{"compound": "Pd₅Si", "space_group": "Cmcm", "system": "lead replacing silicon, sublattice concentration 1/6", "method": "DFT-HSE06", "ΔE_sub [eV]": 2.17}
{"compound": "Mg₃Nb₂O₈", "space_group": "C2/m", "system": "chlorine replacing oxygen (next to 1 Nb), sublattice concentration 1/16", "method": "SevenNet-0 (machine-learned potential)", "ΔE_sub [eV]": 2.56}
{"compound": "La₄Ti₃O₁₂", "space_group": "R3̄", "system": "tellurium replacing titanium (site 1 of 2), sublattice concentration 1/6", "method": "DFT-PBEsol", "ΔE_sub [eV]": 8.06}
{"compound": "Ga₄Al₃As₇", "space_group": "P1", "system": "tin replacing aluminum (site 2 of 2), sublattice concentration 1/6", "method": "DFT (LDA)", "remark": "doubtful: it includes the strain energy of another functional's geometry", "ΔE_sub [eV]": 1.62}